According to r2SCAN with HSE06 band edges, a NbB contact to 6H-SiC(0001) (remark: this method failed its lab check) has an electron barrier height of 1.15 eV and a hole barrier height of 1.76 eV. According to r2SCAN with HSE06 band edges, a HfSi contact to GaAs(001) (remark: this method failed a lab check: a barrier's change between two contacts on one III–V crystal; this method failed a lab check: a barrier's change between two nitrides or other such compounds on Si or Ge) has an electron barrier height of 0.57 eV and a hole barrier height of 0.66 eV. At the r2SCAN+rVV10 with HSE06 band edges level, cubic ErSb(100) deposited on hexagonal MoS2(0001) (remark: this method failed a lab check: a barrier's change between two metals on one substrate; 4f levels left out) shows an electron barrier height of 0.27 eV and a hole barrier height of 1.17 eV. According to r2SCAN with HSE06 band edges, IrSi on Si(001), with segregated In (remark: this method failed its lab check) has an electron barrier height of 0.68 eV and a hole barrier height of 0.44 eV. According to r2SCAN with HSE06 band edges, an ErPt2 contact to GaN(000-1) (remark: this method failed its lab check; 4f levels left out) has an electron barrier height of 0.03 eV and a hole barrier height of 3.13 eV. According to r2SCAN+rVV10 with HSE06 band edges, hexagonal Hf5Al3N(10-10) deposited on cubic ZnAl2S4(110) (remark: this method failed a lab check: a barrier's change between two metals on one substrate) has an electron barrier height of 0.97 eV and a hole barrier height of 2.44 eV. According to r2SCAN+rVV10 with HSE06 band edges, TaN(10-10) (P-6m2) deposited on orthorhombic Na3AgO2(110) (remark: this method failed a lab check: a barrier's change between two metals on one substrate) has an electron barrier height of 0.21 eV and a hole barrier height of 2.08 eV. At the r2SCAN with HSE06 band edges level, WB on AlGaSb2(001) (remark: this method failed its lab check) shows an electron barrier height of 0.32 eV and a hole barrier height of 0.53 eV. According to r2SCAN with HSE06 band edges, a MoN contact to O-terminated diamond(001) (remark: this method failed its lab check) has an electron barrier height of 3.20 eV and a hole barrier height of 2.09 eV. According to r2SCAN with HSE06 band edges, a Sn contact to AlGaN2(10-10) (remark: this method failed its lab check) has an electron barrier height of 1.63 eV and a hole barrier height of 2.55 eV. According to r2SCAN+rVV10 with HSE06 band edges, tetragonal ZrH2(101) deposited on cubic FeS2(100) (remark: this method failed a lab check: a barrier's change between two metals on one substrate) has an electron barrier height of 0.46 eV and a hole barrier height of 1.78 eV. At the r2SCAN+rVV10 with HSE06 band edges level, cubic Pb(110) deposited on cubic TiPtGe(110) (remark: this method failed a lab check: a barrier's change between two metals on one substrate) shows an electron barrier height of 0.88 eV and a hole barrier height of 0.62 eV. At the r2SCAN+rVV10 with HSE06 band edges level, P42/n Hf3Ge(100) on I41/a CaMoO4(001) (remark: this method failed a lab check: a barrier's change between two metals on one substrate) shows an electron barrier height of 0.32 eV and a hole barrier height of 4.50 eV. At the r2SCAN with HSE06 band edges level, a Mo3Ge contact to Si(110) shows an electron barrier height of 0.53 eV and a hole barrier height of 0.58 eV. At the r2SCAN with HSE06 band edges level, Ir2P on β-Ga2O3(100) (remark: this method failed its lab check) shows an electron barrier height of 1.10 eV and a hole barrier height of 3.09 eV. At the r2SCAN with HSE06 band edges level, a LaPd3 contact to diamond(110) (remark: this method failed its lab check) shows an electron barrier height of 3.98 eV and a hole barrier height of 1.32 eV. At the r2SCAN with HSE06 band edges level, Ru2Si on Si(001), with segregated P (remark: this method failed its lab check) shows an electron barrier height of 0.57 eV and a hole barrier height of 0.55 eV. According to r2SCAN+rVV10 with HSE06 band edges, cubic HfMo2(110) deposited on cubic ZnS(110) (remark: this method failed a lab check: a barrier's change between two metals on one substrate) has an electron barrier height of 0.78 eV and a hole barrier height of 2.63 eV. According to DFT-r2SCAN, substitutional Pt on the Ni site at the NiSi(001)/Si(001) interface (impurity sheet density 1.12×10¹⁴ cm⁻²) (remark: an idealized interface; this method failed its lab check) has a ΦBn of 0.66 eV and a SBH for holes of 0.12 eV. At the r2SCAN with HSE06 band edges level, ScAu on AlGaSb2(001) (remark: this method failed its lab check) shows an electron barrier height of 0.41 eV and a hole barrier height of 0.44 eV. At the r2SCAN with HSE06 band edges level, TaSi2 on Si(110), with segregated P (remark: this method failed its lab check) shows an electron barrier height of 0.37 eV and a hole barrier height of 0.75 eV. According to r2SCAN+rVV10 with HSE06 band edges, Fm-3m Ir(100) on F-43m AlSb(100) (remark: this method failed a lab check: a barrier's change between two metals on one substrate) has an electron barrier height of 1.36 eV and a hole barrier height of 0.19 eV. According to r2SCAN+rVV10 with HSE06 band edges, hexagonal HfB2(10-11) deposited on cubic KHgF3(110) (remark: this method failed a lab check: a barrier's change between two metals on one substrate) has an electron barrier height of -0.36 eV and a hole barrier height of 2.53 eV. At the r2SCAN with HSE06 band edges level, a ScAu contact to GaN(000-1) (remark: this method failed its lab check) shows an electron barrier height of 0.22 eV and a hole barrier height of 2.93 eV. At the r2SCAN+rVV10 with HSE06 band edges level, P42/mnm MoO2(101) on F-43m ZnSe(110) (remark: this method failed a lab check: a barrier's change between two metals on one substrate) shows an electron barrier height of 0.53 eV and a hole barrier height of 1.81 eV. According to r2SCAN+rVV10 with HSE06 band edges, CuAu(101) on top of SiO2(100) (rutile type) has an electron barrier height of 2.49 eV. At the r2SCAN+rVV10 with HSE06 band edges level, Cu3Au(111) on top of ZrO2(100) (polar orthorhombic hafnia type) shows an electron barrier height of 1.51 eV. At the r2SCAN with HSE06 band edges level, Ag on InP(001) (remark: this method failed a lab check: a barrier's change between two contacts on one III–V crystal; this method failed a lab check: a barrier's change between two nitrides or other such compounds on Si or Ge) shows an electron barrier height of 0.38 eV and a hole barrier height of 0.96 eV. Experimentally, Ag on InP has a Schottky barrier for electrons of 0.54 eV (298 K, vacuum-cleaved surface, capacitance intercept) and a Schottky barrier for holes of 0.78 eV ((100) face, 300 K, p-type, chemically etched surface, photoresponse). According to r2SCAN+rVV10 with HSE06 band edges, CuZn(110) on C(111) (diamond structure) has an electron barrier height of 3.65 eV. According to r2SCAN+rVV10 with HSE06 band edges, monoclinic Ni5Ge3(110) deposited on triclinic HfZrO4(101) [baddeleyite (-101)] (remark: this method failed a lab check: a barrier's change between two metals on one substrate) has an electron barrier height of 1.72 eV and a hole barrier height of 3.65 eV. According to r2SCAN with HSE06 band edges, a CuZn contact to 6H-SiC(000-1) (remark: this method failed its lab check) has an electron barrier height of 2.58 eV and a hole barrier height of 0.33 eV. According to r2SCAN with HSE06 band edges, a TaB contact to 3C-SiC(110) (remark: this method failed its lab check) has an electron barrier height of 0.36 eV and a hole barrier height of 1.86 eV.